{"formula": "Cu3 Ga8 Pd2", "sg": "Cmmm", "case": "Zn incorporated on the Ga sublattice (Zn_{Ga}) (next to 4 Cu, 4 Ga and 2 Pd), 1 in 16", "xc": "r²SCAN", "density of states within about 0.4 eV of the Fermi energy [states/eV per atom]": 0.295}
{"formula": "ordered Hf0.5Zr0.5N", "sg": "P-6m2", "xc": "r²SCAN", "density of states within about 0.4 eV of the Fermi energy [states/eV per atom]": 0.244}
{"formula": "Pt1 Si2", "sg": "Pnnm", "xc": "r2SCAN+SOC", "density of states within about 0.4 eV of the Fermi energy [states/eV per atom]": 0.303}
{"formula": "ordered Hf1.5Ti0.5CS", "sg": "P3m1", "case": "N incorporated on the C sublattice (N_{C}) (next to 3 Hf and 3 Ti), 1 in 8", "xc": "GGA-PBEsol", "density of states within about 0.4 eV of the Fermi energy [states/eV per atom]": 0.255}
{"formula": "Ca3Pt2Ga4", "sg": "C2/m", "xc": "HSE", "density of states within about 0.4 eV of the Fermi energy [states/eV per atom]": 0.397}
{"formula": "Hf4BN2", "sg": "Cmcm", "case": "P substituting for N, 1 in 12", "xc": "BEEF-vdW", "density of states within about 0.4 eV of the Fermi energy [states/eV per atom]": 0.388}
{"formula": "alpha-NbPd3", "case": "Au incorporated on the Pd sublattice (Au_{Pd}) (site 1 of 2), 1 in 27", "xc": "r²SCAN", "density of states within about 0.4 eV of the Fermi energy [states/eV per atom]": 0.483}
{"formula": "Chevrel-phase YMo6Se8", "case": "neutral Y interstitial (Y_{i}), 30-atom cell", "xc": "GGA-PBEsol", "density of states within about 0.4 eV of the Fermi energy [states/eV per atom]": 0.235}
{"formula": "Mo6 Se8 Sr1", "sg": "R-3", "case": "Cl incorporated on the Se sublattice (Cl_{Se}) (3-fold site), 1 in 16", "xc": "GGA-PBEsol", "density of states within about 0.4 eV of the Fermi energy [states/eV per atom]": 0.402}
{"formula": "TaWSe4", "sg": "P-6m2", "case": "Sb substituting for W, 1 in 4", "xc": "GGA-PBEsol", "density of states within about 0.4 eV of the Fermi energy [states/eV per atom]": 0.492}
{"formula": "Au1 Lu1 Pd3", "sg": "Cm", "xc": "r²SCAN", "density of states within about 0.4 eV of the Fermi energy [states/eV per atom]": 0.480, "mixing energy relative to LuPd4 and LuAu4 in the I4/m structure [meV atom⁻¹]": -16.58}
{"formula": "Cl6 Fr2 Mo1", "sg": "Fm-3m", "case": "neutral Fr vacancy (V_{Fr}), 36-atom cell", "xc": "GGA-PBEsol", "density of states within about 0.4 eV of the Fermi energy [states/eV per atom]": 0.460, "electron spin polarization in an energy window around E_F [%]": 98.72, "total spin magnetic moment of the cell [Bohr magnetons]": 7, "largest single-site spin moment (m_max) [Bohr magnetons]": 1.230}
{"formula": "Pt4Cu", "sg": "C2/m", "xc": "r²SCAN", "remark": "doubtful: the average over energy may be far from the value at the Fermi level itself, and can even change the other way", "density of states within about 0.4 eV of the Fermi energy [states/eV per atom]": 1.047}
{"formula": "C5 Mo3 N1 Ta3", "sg": "P2", "xc": "r²SCAN", "density of states within about 0.4 eV of the Fermi energy [states/eV per atom]": 0.476, "isotropic shear modulus μ (Hill approximation) [GPa]": 205.8, "isotropic Young's modulus in the Voigt–Reuss–Hill (VRH) scheme [GPa]": 513.3, "mixing energy relative to TaMoN2 and TaMoC2 in the Pmm2 structure [meV atom⁻¹]": -47.9, "Voigt-Reuss-Hill Poisson ratio ν_VRH": 0.247, "polycrystalline longitudinal sound velocity [km s⁻¹]": 7.268}
{"formula": "Al4 Co1 Cu1", "sg": "P3m1", "case": "neutral antisite Cu on the Al sublattice (Cu_{Al}) (next to 6 Al, 3 Co and 3 Cu), 24-atom cell", "xc": "r²SCAN", "density of states within about 0.4 eV of the Fermi energy [states/eV per atom]": 0.407, "electron spin polarization in an energy window around E_F [%]": -18.90, "largest single-site spin moment (m_max) [Bohr magnetons]": 1.195}
{"formula": "TaMoSe4", "sg": "Cm", "xc": "r2SCAN+SOC", "density of states within about 0.4 eV of the Fermi energy [states/eV per atom]": 0.262}
{"formula": "Ag2 Pd1 Sn1", "sg": "P-6m2", "case": "Li incorporated on the Pd sublattice (Li_{Pd}), 1 in 9", "xc": "vdW-DF2", "remark": "doubtful", "density of states within about 0.4 eV of the Fermi energy [states/eV per atom]": 0.463}
{"formula": "β-Ti3Au", "sg": "Pm-3n", "case": "Mo substituting for Au, 12.5% Mo", "xc": "optB88-vdW", "density of states within about 0.4 eV of the Fermi energy [states/eV per atom]": 1.238}
{"formula": "As1 In3 Sb2", "sg": "C2/m", "case": "P incorporated on the Sb sublattice (P_{Sb}) (next to 5 In and 1 Sb), 1 in 8", "xc": "r2SCAN+SOC", "density of states within about 0.4 eV of the Fermi energy [states/eV per atom]": 0.350}
{"formula": "Ca4 Ni1", "sg": "R-3m", "case": "Cu incorporated on the Ni sublattice (Cu_{Ni}), 1 in 7", "xc": "GGA-PBEsol", "density of states within about 0.4 eV of the Fermi energy [states/eV per atom]": 0.727}
{"formula": "Ta2Nb4As3P3", "sg": "Cm", "case": "O substituting for P (next to 5 Nb and 1 Ta), 1 in 9", "xc": "r²SCAN", "density of states within about 0.4 eV of the Fermi energy [states/eV per atom]": 0.257}
{"formula": "C1 Sb2 Ti6", "sg": "P-62m", "xc": "GGA-PBEsol", "density of states within about 0.4 eV of the Fermi energy [states/eV per atom]": 0.877}
{"formula": "Ag1 Al3 Ni1", "sg": "I4mm", "case": "In incorporated on the Al sublattice (In_{Al}) (next to 4 Ag and 8 Al), 1 in 15", "xc": "SG4", "density of states within about 0.4 eV of the Fermi energy [states/eV per atom]": 0.421}
{"formula": "Nb2 Pd1 S6", "sg": "C2/m", "xc": "HSE06+D3(BJ)", "density of states within about 0.4 eV of the Fermi energy [states/eV per atom]": 0.082}
{"formula": "B20 NiSi", "sg": "P213", "case": "Cd substituting for Ni, 1 in 16", "xc": "HSE", "remark": "doubtful: the average over energy may be far from the value at the Fermi level itself, and can even change the other way", "density of states within about 0.4 eV of the Fermi energy [states/eV per atom]": 0.302}
{"formula": "Mn2CoSn3", "sg": "Cmmm", "case": "Ge substituting for Sn (site 2 of 2), 1 in 18", "xc": "r²SCAN", "density of states within about 0.4 eV of the Fermi energy [states/eV per atom]": 0.536, "electron spin polarization in an energy window around E_F [%]": -10.17, "total spin magnetic moment of the cell [Bohr magnetons]": 47.48, "largest single-site spin moment (m_max) [Bohr magnetons]": 3.472}
{"formula": "Sr3Ni3Ga4", "sg": "R3m", "xc": "SCAN+rVV10", "remark": "doubtful: the average over energy may be far from the value at the Fermi level itself, and can even change the other way", "density of states within about 0.4 eV of the Fermi energy [states/eV per atom]": 0.464}
{"formula": "ordered YIr2Ge0.5Si1.5", "sg": "P-4m2", "xc": "r2SCAN+SOC", "density of states within about 0.4 eV of the Fermi energy [states/eV per atom]": 0.420}
{"formula": "Cu2 La3 Ni7", "sg": "C2/m", "case": "Co incorporated on the Ni sublattice (Co_{Ni}) (6-fold site), 1 in 21", "xc": "r²SCAN", "density of states within about 0.4 eV of the Fermi energy [states/eV per atom]": 0.669}
{"formula": "ordered HfAs0.5P0.5", "sg": "R3m", "case": "Sc incorporated on the Hf sublattice (Sc_{Hf}) (site 2 of 2), 1 in 26", "xc": "r2SCAN+SOC", "density of states within about 0.4 eV of the Fermi energy [states/eV per atom]": 0.199}
{"formula": "Hf5 Ru6 Zr1", "sg": "Cmmm", "case": "neutral antisite Ru on the Hf sublattice (Ru_{Hf}) (site 2 of 3), 36-atom cell", "xc": "BEEF-vdW", "density of states within about 0.4 eV of the Fermi energy [states/eV per atom]": 0.445}
{"formula": "NbAu2", "sg": "P6/mmm", "case": "Ga substituting for Nb, 1 in 9", "xc": "N12", "density of states within about 0.4 eV of the Fermi energy [states/eV per atom]": 0.484}